Simulation summary

Crystal, System, Theory, Remark, Result
gaseous CH2=CF, name: 1-fluorovinyl radical, PBE0-D3(BJ)//ωB97X-D3(BJ), this method's mean absolute error is over its lab check's limit, adiabatic electron affinity Eea 1.30 eV
gaseous SiMe(SiMe3), name: methyl(trimethylsilyl)silicon, ωB97M-V//ωB97X-D3(BJ), not checked against measurements, adiabatic electron affinity Eea 1.04 eV
gaseous MoF(NH2), name: amidofluoromolybdenum, ωB97M-V//ωB97X-D3(BJ), not checked against measurements; a ground state's spin is unsure, adiabatic electron affinity Eea 0.83 eV; anion vertical detachment energy 0.87 eV
gaseous Si(NMe2), name: (dimethylamido)silicon, PBE0-D3(BJ)//ωB97X-D3(BJ), not checked against measurements; a ground state's spin is unsure, adiabatic electron affinity Eea 0.23 eV; anion vertical detachment energy 0.41 eV
gaseous SiH2ClBr, name: bromochlorosilane, B2GP-PLYP-D3(BJ)//ωB97X-D3(BJ), not checked against measurements, adiabatic electron affinity Eea 0.46 eV; anion vertical detachment energy 2.54 eV
gaseous SiF(NiPr2), name: (diisopropylamido)fluorosilicon, ωB97M-V//ωB97X-D3(BJ), not checked against measurements; the ion is at best metastable, adiabatic electron affinity Eea -0.32 eV
gaseous AsFBr, name: bromofluoroarsenic, ωB97M-V//ωB97X-D3(BJ), not checked against measurements; a ground state's spin is unsure, adiabatic electron affinity Eea 1.57 eV; anion vertical detachment energy 1.72 eV
gaseous V(NMe2)3, name: tris(dimethylamido)vanadium, B2GP-PLYP-D3(BJ)//ωB97X-D3(BJ), not checked against measurements, adiabatic electron affinity Eea 0.48 eV; anion vertical detachment energy 1.08 eV